Calculated properties

Formula  Symmetry  System  Functional  Remark  Change in relaxed work of separation per P atom (bulk-to-surface segregation energy, negative if embrittling) [eV]  Relaxed (W$_{sep}$ − W$_{sep}$,pure)/W$_{sep}$,pure [%]
cubic Rh  Fm-3m  decohesion at a (111) layer of phosphorus atoms substituting for rhodium, 4.0 P atoms/nm² (1 per 4 primitive surface cells), charge-neutral supercell, cleaved between atomic layers 2.19 Å apart  r²SCAN  this method missed its lab check  -1.35  -19.0